compound	system	theory	remark	result
substitutional chlorine impurity (Cl_O) in an amorphous oxide of In and Ga in the atomic ratio 1:1	at an O site with original Ga–O bond lengths of 1.85, 1.88 and 2.04 Å	HSE06 (relaxed in HSE06)	a learned potential made the glass; not checked against measurements; one site in one model; the ion has left its site, so it's more like an interstitial near a neutral vacancy; includes a lasting rearrangement of the glass	(+1/-1) charge transition level below the CBM -0.85 eV
substitutional chlorine impurity (Cl_O) in an amorphous oxide of In and Ga in the atomic ratio 2:1	O site, first coordination shell in the undefected structure: 2 Ga (1.86, 1.94 Å) + 1 In (2.26 Å)	HISS	a learned potential made the glass; not checked against measurements; one site in one model; includes a lasting rearrangement of the glass	(+1/-1) charge transition level below the CBM -0.58 eV
O-site vacancy in a low-density amorphous InGaZnO4 model (5.53 g/cm³)	model 3 (168 atoms/cell)	HSE06 hybrid DFT	a learned potential made the glass; not checked against measurements; the RPA puts such levels lower in energy	energy separation EC − ET for the +2/0 transition between the lowest-energy sites of the two charge states -0.06 eV
hydrogen interstitial defect in amorphous In-Ga-Zn oxide of metal composition In:Ga:Zn = 2:2:1	model 3 (168 atoms/cell)	DD-PBE0	a learned potential made the glass; not checked against measurements	(+1/-1) CTL below the CBM (minimum-energy site for each charge, hydridic H only at -1) -0.53 eV; energy separation EC − ET for the +1/-1 transition between the lowest-energy sites of the two charge states -0.03 eV
oxygen vacancy in amorphous In–Ga–Zn–O (In:Ga:Zn = 2:1:1)	sample mean	DD-PBE0	a learned potential made the glass; not checked against measurements	energy separation EC − ET for the +2/0 transition between the lowest-energy sites of the two charge states 0.09 eV
substitutional N at the O site in a-InGaZnO with In:Ga:Zn = 1:3:2	O site with Ga–O = 1.84 Å, Zn–O = 1.89 Å and In–O = 2.16 Å before defect formation	HSE06 (relaxed in HSE06)	a learned potential made the glass; not checked against measurements, and a related check on crystals missed; one site in one model; may include the glass's own relaxation	(+1/0) charge transition level below the CBM 1.46 eV; (0/-1) charge transition level below the CBM 0.78 eV; (+1/-1) charge transition level above the VBM 1.71 eV; (+1/0) charge transition level above the VBM 1.37 eV; (0/-1) charge transition level above the VBM 2.05 eV
interstitial O in amorphous Ga-Zn oxide (Ga:Zn = 5:1)	at a site where it rests at charge 0 as a peroxide ion, with O bonded to Ga at 1.90 Å, and O bonded to Ga at 1.92 Å, Ga at 2.01 Å	HISS	a learned potential made the glass; not checked against measurements, and a related check on crystals missed; one site in one model	(0/-2) charge transition level below the CBM 2.02 eV; (0/-2) charge transition level above the VBM 2.28 eV
an interstitial O2 molecule in amorphous In-Ga-Zn oxide (In:Ga:Zn = 4:1:1)	at a site beside a void where it rests at charge 0 as a triplet O2 molecule, with O bonded to In at 2.49 Å, and O bonded to no metal	HISS	a learned potential made the glass; not checked against measurements, and a related check on crystals missed; one site in one model	(0/-2) charge transition level below the CBM 1.17 eV